First-principles data

C₁₂H₁₂Cl₂N₂O₃ (P1̄) was studied in r2SCAN+rVV10, where its E_above_hull equals 325 meV/atom, its atomisation energy per atom equals 4.78 eV per atom and its ρ_calc equals 1.61 g/cm^3.
Within r2SCAN shifted to the HSE06 gap + spin-orbit coupling, YBiTe₃ (yttrium bismuth telluride) (P2₁/m) is found to have a n_∞ of 3.73, an ε_inf of 13.9, a n(589 nm) of 4.20, a long-wavelength birefringence of 0.400, a 589 nm birefringence of 0.169 and a direct optical absorption onset E_onset at 1 μm⁻¹ of 0.93 eV.
LiNp₂Cl₁₁ (lithium neptunium chloride) (Ibam) was studied in r2SCAN+rVV10, where its closest Np–Cl contact distance equals 2.46 Å and its closest Li–Cl contact distance equals 2.50 Å.
Within r²SCAN, KLi₆SbO₆ (R3̄m) is found to have an electron effective mass m* of 0.53 m_e.
Within r2SCAN+rVV10, the Au-Sn-Bi compound Au₂SnBi (R3m) is found to have a reflectance at 450 nm of 75 %, a reflectance at 550 nm of 78 %, a reflectance at 633 nm of 77 % and a reflectance at 650 nm of 77 %.
the Ta-Nb-Mo compound Ta₂Nb₄Mo (P1̄) was studied in r²SCAN, where its unsigned quadrupole coupling constant (QCC) of Mo equals 0.894 MHz and its highest ν_NQR(Mo) equals 0.240 MHz.
Within r²SCAN, primitive-mixed CuAu Cu₂ZnSnS₄ is found to have a calculated lowest direct bandgap including spin-orbit interaction of 0.26 eV.
the Zr-Sn compound ZrSn₂ (P6₂22) was studied in r²SCAN, where its Zr 4d orbital occupancy per atom equals 3.2, its DOS-weighted average of E − E_F over occupied Zr 4d states equals -1.65 eV, its Sn 5s orbital occupancy per atom equals 1.4, its DOS-weighted average of E − E_F over occupied Sn 5s states equals -7.14 eV, its Sn 5p orbital occupancy per atom equals 2.6 and its DOS-weighted average of E − E_F over occupied Sn 5p states equals -2.92 eV.
Within r²SCAN, the Ba-Al-Sn compound Ba₂Al₇Sn (P4̄m2) is found to have a colour parameter L* of 83, a CIELAB a* of -1, a CIELAB b* (+ yellow, − blue) of -2 and a metric chroma C*_ab of 2.
Lu₄Ir₇Ge₆ (lutetium iridium germanide) (Im3̄m) was studied in r²SCAN, where its bandgap calculated with spin–orbit coupling (SOC) equals 0.00 eV.
Li₂Mo₄O₁₃ (lithium molybdenum oxide) (P1̄) was studied in r²SCAN, where its average Li Bader charge equals 0.92 e, its average Mo Bader charge equals 2.79 e and its average O Bader charge equals -1.00 e.
Within r²SCAN, La₂CoNiGe₄ (lanthanum cobalt nickel germanide) (Amm2) (remark: metallic, and in good metals electrons carry most of the heat) is found to have a Pugh's ductility index (B/G) of 1.71, a longitudinal sound velocity of 4.84 km s⁻¹, a transverse speed of sound of 2.77 km s⁻¹, an average sound velocity of 3.08 km s⁻¹, a Debye temperature of 342 K and a minimum phonon thermal conductivity of 0.80 W/m-K.
Within HSE06, KGd(CO₃)₂ (C2/c) is found to have a calculated lowest direct bandgap of 6.15 eV.
CdPoI6 (C2/m) was studied in r2SCAN+rVV10, where its Cd 4d orbital occupancy per atom equals 10, its band center ε_4d − E_VBM of occupied Cd states equals -7.89 eV, its Po 6p orbital occupancy per atom equals 3.1, its I 5p orbital occupancy per atom equals 5.3 and its band center ε_5p − E_VBM of occupied I states equals -1.40 eV.
Within r2SCAN+U+rVV10, Cr(SO₄)₂ (C2/m) is found to have an EFG V_zz (Cr) of -4.48 ×10²¹ V/m², a η of the EFG at Cr of 0.57, an unsigned quadrupole coupling constant (QCC) of Cr of 16.3 MHz, a highest ν_NQR(Cr) of 8.56 MHz, an EFG V_zz (S) of -5.18 ×10²¹ V/m² and a η of the EFG at S of 0.04.
the Mg-Ti-Ir compound Mg₂TiIr₃ (Cmmm) was studied in r²SCAN, where its bandgap calculated with spin–orbit coupling (SOC) equals 0.00 eV.
OsHCl₆ (P1̄) was studied in r2SCAN+rVV10, where its electron effective mass m* equals 5.20 m_e.
Within r²SCAN, the Ca-Ag compound Ca₃Ag (Cmcm) is found to have a G of 8.5 GPa, a modulus of elasticity of 22.8 GPa, a Poisson's ratio of 0.34, a ρ_calc of 2.76 g/cm^3, a bulk modulus of 23.7 GPa and a universal elastic anisotropy (A_U) of 1.7.
Within r²SCAN, Y₆C₂ON₂ (C2/m) is found to have a closest Y–O contact distance of 2.35 Å, a closest Y–C contact distance of 2.40 Å and a closest Y–N contact distance of 2.43 Å.
Within r²SCAN, BaMnO₂Br (Cmcm) is found to have a mean local plus induced spin moment per Mn atom of 3.95 μB.
Within r²SCAN, the Sc-Hf-Co compound ScHfCo₂ (P4/mmm) is found to have a volume magnetization μ_0M of 0.21 T and a spin polarization at the Fermi level of 59 %.
Within r²SCAN, Ca₅Ti₂N₆ (calcium titanium nitride) (C2/c) is found to have a Ti 3d orbital occupancy per atom of 2.4, a band center ε_3d − E_VBM of occupied Ti states of -1.92 eV, a N 2p orbital occupancy per atom of 4.5 and a band center ε_2p − E_VBM of occupied N states of -1.43 eV.
Li₂Ni₃SbO₈ (R3̄) was studied in r2SCAN+U, where its m_n* parallel to the (001) plane equals 5.8 m_e and its electron effective mass along the c axis equals 5.5 m_e.
Within r²SCAN, MgSi (magnesium silicide) (Cmcm) (remark: elastically unstable) is found to have an elastic constant C44 of 12.1 GPa, an elastic constant C55 of 4.1 GPa and an elastic constant C66 of -2.0 GPa.
Within r²SCAN, Sc₂HfPt₃Ge₃ (scandium hafnium platinum germanide) (Amm2) is found to have a ħω_p (intraband, unscreened) of 2.93 eV, a smallest eigenvalue of the unscreened plasma frequency tensor of 2.07 eV, a lowest plasmon frequency of 16.58 eV, an opaque-surface solar absorptance α_sol of 52 %, a visible light transmittance of a 10 nm film of 29 % and a width of the photon-energy range with hyperbolic dispersion of 0.00 eV.
Rb₃ThPu₂Te₆ (rubidium thorium plutonium telluride) (C2/m) was studied in r2SCAN+rVV10, where its mean Bader basin volume V_Bader of Rb equals 30.0 Å^3, its mean Bader basin volume V_Bader of Th equals 24.4 Å^3, its mean Bader basin volume V_Bader of Pu equals 24.7 Å^3 and its mean Bader basin volume V_Bader of Te equals 50.8 Å^3.
the V-Ni-Zn compound VNi₄Zn₃ (P4/mmm) was studied in r²SCAN, where its resistivity × MFP, worst axis equals 10.4 ×10⁻¹⁶ Ω m².
CaLaNiCu (Amm2) was studied in r²SCAN, where its cell volume per atom equals 23 Å3/atom.
the V-Au-Sn compound V₂AuSn (I4/mmm) was studied in r²SCAN, where its reflectance at 450 nm equals 52 %, its reflectance at 550 nm equals 51 %, its reflectance at 633 nm equals 51 % and its reflectance at 650 nm equals 50 %.
the Sc-Ni-Pd-Cu compound Sc₄Ni₂PdCu (R3̄m) was studied in r²SCAN, where its formation energy per atom equals -0.5 eV per atom.
Within r2SCAN+U, BaCaCrF₇ (barium calcium chromium fluoride) (P2/c) is found to have an elastic constant C44 of 23.0 GPa, an elastic constant C55 of 23.0 GPa, an elastic constant C66 of 37.0 GPa, an elastic constant C15 of -3.2 GPa, an elastic constant C25 of 6.1 GPa and an elastic constant C35 of -3.4 GPa.
Within r²SCAN, the Ca-Mg-In compound Ca₃Mg₂In₄ (C2/m) (remark: metallic, and in good metals electrons carry most of the heat) is found to have a Pugh's ductility index (B/G) of 1.37, a longitudinal sound velocity of 4.21 km s⁻¹, a transverse speed of sound of 2.56 km s⁻¹, an average sound velocity of 2.83 km s⁻¹, a Debye temperature of 281 K and a minimum phonon thermal conductivity of 0.58 W/m-K.